HSEsol predicts that β-AlGaO3 (remark: doubtful: it includes the strain energy of another functional's geometry) has an alloy formation enthalpy from the C2/m parent compounds Ga2O3 and Al2O3 of 21.91 meV/atom.